At the rev-vdW-DF2//r2SCAN+rVV10 level, β-Si3N4(0001) with 6.0 NH2 and 6.0 NH per nm², after adsorbing 2.7 HCl per nm² (1.50 nm² cell) shows a modification-induced vacuum level shift, measured against the potential deep inside the slab of 1.25 eV.

At the rev-vdW-DF2//r2SCAN+rVV10 level, an amorphous HfO2 surface with an initial OH density of 6.7 nm⁻², after uptake of 6.7 HCl nm⁻² (1.20 nm² cell) (remark: a rebuilt layer, which a real surface needn't reach; one patch of a glass that a learned potential made) shows a modification-induced vacuum level shift, measured against the potential deep inside the slab of 1.52 eV.

At the RPBE//r2SCAN+rVV10 level, hydroxylated wurtzite ZnO(0001) (5.6 bridging OH/nm²) with 5.5 OH/nm² exchanged for Br (1.08 nm² cell) (remark: the polar slab has an unscreened field) shows a modification-induced vacuum level shift, measured against the potential deep inside the slab of 2.82 eV.

At the RPBE//r2SCAN+rVV10 level, Si0.5Ge0.5(100)-(2×1), with one H on each dimer atom, after replacing 3.3 H per nm² by Br (1.23 nm² cell) (remark: one random arrangement of the alloy; r2SCAN+rVV10 missed its lab check on level shifts) shows a modification-induced vacuum level shift, measured against the potential deep inside the slab of 0.55 eV.

At the rev-vdW-DF2//r2SCAN+rVV10 level, originally adsorbate-free Si(100) with buckled dimer rows in p(2×2) order, with 5.1 H nm⁻² added by adsorption (1.18 nm² cell) (remark: r2SCAN+rVV10 missed its lab check on level shifts) shows a modification-induced vacuum level shift, measured against the potential deep inside the slab of -0.24 eV.

According to HSE06//r2SCAN+rVV10, α-cristobalite SiO2(101) with 4.9 single silanols per nm², after replacing 1.2 OH per nm² by Cl (1.63 nm² cell) has a modification-induced vacuum level shift, measured against the potential deep inside the slab of 0.14 eV.

According to r2SCAN+rVV10, a rearranged form of bare β-Ga2O3(010), after replacing 5.1 O per nm² by S (1.37 nm² cell) has a modification-induced vacuum level shift, measured against the potential deep inside the slab of 0.14 eV.

At the r2SCAN+rVV10 level, AlN(10-10), with one NH2 on each top Al and one H on each top N, after replacing 2.2 NH2 per nm² by Cl (0.93 nm² cell) shows a modification-induced vacuum level shift, measured against the potential deep inside the slab of 0.88 eV.

According to r2SCAN+rVV10, the surface of amorphous Al2O3, initially clean, with HCl adsorbed at an areal density of 0.9 nm⁻² (1.11 nm² cell) (remark: a rebuilt layer, which a real surface needn't reach; one patch of a glass that a learned potential made) has a modification-induced vacuum level shift, measured against the potential deep inside the slab of 0.29 eV.

According to RPBE//r2SCAN+rVV10, HBr-covered rutile TiO2(110) (2.6 HBr/nm², initially bare) (1.15 nm² cell) (remark: sensitive to the slab's thickness) has a modification-induced vacuum level shift, measured against the potential deep inside the slab of 0.50 eV.

According to RPBE//r2SCAN+rVV10, GaN(0001) with 75% of the surface Ga atoms terminated by OH and 25% by H2O, after replacement of 1.0 OH/nm² with F (1.05 nm² cell) (remark: the polar slab has an unscreened field; the starting surface has a lower form) has a modification-induced vacuum level shift, measured against the potential deep inside the slab of 0.16 eV.

According to rev-vdW-DF2//r2SCAN+rVV10, the clean monoclinic ZrO2(-111) surface after O-to-S exchange at 10.5 sites per nm² (1.33 nm² cell) (remark: a rebuilt layer, which a real surface needn't reach) has a modification-induced vacuum level shift, measured against the potential deep inside the slab of 1.11 eV.